Calculated properties

InCl2Br (C2/m), +4.5% shear strain between [010] and [001] | r2SCAN+D3(BJ) (remark: without LO-TO splitting) | top zone-centre optical mode: 283 cm-1
FrLiS (Cmcm) | r2SCAN+rVV10 | E_f: -1.2 eV/atom
ZrSSe (P3m1), 4.5 GPa | rev-vdW-DF2 | cell volume per atom: 22 Å³ per atom
Mg2CdZn3Te6 (P3m1), +2.4% biaxial strain in the (0001) plane | r2SCAN+D4 | cell volume per atom: 32 Å³ per atom